When a neutral tantalum-on-molybdenum antisite defect (Ta_Mo) (site 2 of 2) in VMo2TaS8 [P3m1] (36-atom simulation cell) is calculated with HSE03 (remark: doubtful), the total spin magnetic moment of the cell is 5.133 μ_B.

When a neutral nitrogen vacancy defect (VN) in YInAl2N4 [I-4] (40-atom simulation cell) is calculated with mBEEF, the total spin magnetic moment of the cell is 0.999 μ_B and the maximum site-projected spin moment is 0.133 μ_B.

We ran r2SCAN+rVV10 on a carbon-on-phosphorus substitution (CP) (site 1 of 2) in ordered AlP0.4As0.4Sb0.2 [R3m] (1 out of 8) (remark: doubtful: the moment doesn't fit the electron count, so bands are partly filled on this k-mesh) and found that its total spin magnetic moment of the cell is 0.556 μ_B and its maximum site-projected spin moment is 0.065 μ_B.

When a neutral lanthanum vacancy defect (VLa) in BaLa2O4 [Cmcm] (28-atom simulation cell) is calculated with DFT (r2SCAN), the total spin magnetic moment of the cell is 3 μ_B and the maximum site-projected spin moment is 0.556 μ_B.

When a niobium-on-molybdenum substitution (NbMo) in Cs3MoO3F3 [R3] (1 out of 4) is calculated with DFT (r2SCAN), the total spin magnetic moment of the cell is 1 μ_B and the maximum site-projected spin moment is 0.338 μ_B.

When a neutral molybdenum vacancy defect (VMo) in ordered Mg0.5Zn0.5MoN2 [P-3m1] (32-atom simulation cell) is calculated with DFT-PBEsol (remark: doubtful: the moment doesn't fit the electron count, so bands are partly filled on this k-mesh), the total spin magnetic moment of the cell is 0.676 μ_B and the maximum site-projected spin moment is 0.095 μ_B.

When a bromine-on-oxygen substitution (BrO) in magnetite (Fe3O4) [Fd-3m] (1 out of 16) is calculated with HSE12, the total spin magnetic moment of the cell is 55 μ_B and the maximum site-projected spin moment is 4.220 μ_B.

When a neutral Bi vacancy (site 3 of 3) in Bi2S3 [P-1] (30-atom cell) is calculated with r2SCAN+D4 (remark: doubtful), the total spin magnetic moment of the cell is 0.475 μ_B and the maximum site-projected spin moment is 0.062 μ_B.

When a neutral gallium vacancy defect (VGa) in PbGaBO4 [Pnma] (28-atom simulation cell) is calculated with DFT (r2SCAN), the total spin magnetic moment of the cell is 3.001 μ_B and the maximum site-projected spin moment is 0.565 μ_B.

We ran DFT-PBEsol on Te substituting for Al in Al2O3 [Pbcn] (6.25% Te) and found that its total spin magnetic moment of the cell is 1 μ_B and its maximum site-projected spin moment is 0.215 μ_B.

We ran DFT (LDA) on P substituting for O (site 2 of 3) in PbTiO3 [C2/c] (1 in 24) and found that its total spin magnetic moment of the cell is 1 μ_B and its maximum site-projected spin moment is 0.693 μ_B.

When the neutral hafnium self-interstitial (Hf_i) in Li2CaHfF8 [I-4] (24-atom simulation cell) is calculated with DFT (r2SCAN), the total spin magnetic moment of the cell is 2 μ_B and the maximum site-projected spin moment is 0.274 μ_B.

We ran hybrid DFT (HSE06) on a titanium-on-manganese substitution (TiMn) in a sheet of MnAsSe4 (dopant: Ti, 16.7%) and found that its total spin magnetic moment of the cell is 12.83 μ_B and its maximum site-projected spin moment is 3.367 μ_B.

We ran r2SCAN+D3(BJ) on Ge substituting for Al in Fr2TlAlF6 [Fm-3m] (14.3% Ge) and found that its total spin magnetic moment of the cell is 1 μ_B and its maximum site-projected spin moment is 0.285 μ_B.

When a barium-on-lutetium substitution (BaLu) in scheelite-type LuPO4 (1 out of 4) is calculated with MS1, the total spin magnetic moment of the cell is 1 μ_B and the maximum site-projected spin moment is 0.304 μ_B.

When N substituting for O (site 1 of 6) in CoI2O6 [P21] (1 in 24) is calculated with DFT (r2SCAN), the total spin magnetic moment of the cell is 13 μ_B and the maximum site-projected spin moment is 2.787 μ_B.

When Mo substituting for Nb in NbSe2Cl2 [P-1] (1 in 6) is calculated with MS0, the total spin magnetic moment of the cell is 0.998 μ_B and the maximum site-projected spin moment is 0.958 μ_B.

We ran DFT (r2SCAN) on a cadmium-on-thallium substitution (CdTl) (site 1 of 4) in Tl4SiS4 [Cc] (dopant: Cd, 6.25%) and found that its total spin magnetic moment of the cell is 1 μ_B and its maximum site-projected spin moment is 0.184 μ_B.

When an iron-on-manganese substitution (FeMn) in MnTe2 [P-3m1] (1 out of 9) is calculated with HSE03 (remark: doubtful: the k-mesh, or the interpolation on it, may be too coarse), the total spin magnetic moment of the cell is 26.3 μ_B.

When a nitrogen-on-oxygen substitution (NO) in SrRuOsO6 [P312] (dopant: N, 5.56%) is calculated with OFR2 (remark: doubtful), the total spin magnetic moment of the cell is 1 μ_B and the maximum site-projected spin moment is 1.337 μ_B.

We ran mBEEF on a lead-on-indium substitution (PbIn) (site 3 of 4) in In4NP2As [P1] (1 out of 16) (remark: doubtful: the moment doesn't fit the electron count, so bands are partly filled on this k-mesh) and found that its total spin magnetic moment of the cell is 0.851 μ_B and its maximum site-projected spin moment is 0.161 μ_B.

We ran PBEsol+SOC on a gold-on-aluminum substitution (AuAl) in L12 Ni3Al (1 out of 8) (remark: doubtful) and found that its total spin magnetic moment of the cell is 6.042 μ_B.

We ran DFT (r2SCAN) on a neutral Br vacancy in Cs2ScCoBr6 [P-3m1] (30-atom cell) and found that its total spin magnetic moment of the cell is 4.999 μ_B and its maximum site-projected spin moment is 1.972 μ_B.

We ran WC on a lithium-on-sodium substitution (LiNa) (11-fold site) in Na3CoO2 [P42/mnm] (1 out of 24) and found that its total spin magnetic moment of the cell is 16 μ_B and its maximum site-projected spin moment is 1.686 μ_B.

When a cadmium-on-aluminum substitution (CdAl) in LiHfPtAl [F-43m] (1 out of 8) is calculated with optB88-vdW (remark: doubtful: the moment doesn't fit the electron count, so bands are partly filled on this k-mesh), the total spin magnetic moment of the cell is 0.748 μ_B and the maximum site-projected spin moment is 0.065 μ_B.

When an iron-on-copper substitution (FeCu) in Mg5CuO6 [C2/m] (1 out of 4) is calculated with r2SCAN+rVV10, the total spin magnetic moment of the cell is 7 μ_B and the maximum site-projected spin moment is 3.924 μ_B.

When a nitrogen-on-oxygen substitution (NO) (site 2 of 2) in LuGe2TaO8 [I-4] (1 out of 16) is calculated with vdW-DF-cx, the total spin magnetic moment of the cell is 0.999 μ_B and the maximum site-projected spin moment is 0.515 μ_B.

When a neutral copper vacancy defect (VCu) in KCuH2 [C2/m] (32-atom simulation cell) is calculated with DFT (r2SCAN) (remark: doubtful), the total spin magnetic moment of the cell is 0.324 μ_B and the maximum site-projected spin moment is 0.075 μ_B.

When a neutral manganese vacancy defect (VMn) in kieserite-type H2MnSeO5 (36-atom simulation cell) is calculated with TASK (remark: not the ground state), the total spin magnetic moment of the cell is 13 μ_B and the maximum site-projected spin moment is 4.556 μ_B.

We ran DFT (LDA) on As substituting for Se in SnSSe [I212121] (25% As) and found that its total spin magnetic moment of the cell is 1 μ_B and its maximum site-projected spin moment is 0.352 μ_B.

We ran DFT (LDA) on an iridium-on-silicon substitution (IrSi) in tetragonal SiS2 [I-42d] (1 out of 8) and found that its total spin magnetic moment of the cell is 1 μ_B and its maximum site-projected spin moment is 0.416 μ_B.

When a cobalt-on-aluminum substitution (CoAl) in AgCd2AlTe4 [I-42m] (1 out of 4) is calculated with DFT (r2SCAN), the total spin magnetic moment of the cell is 2 μ_B and the maximum site-projected spin moment is 2.209 μ_B.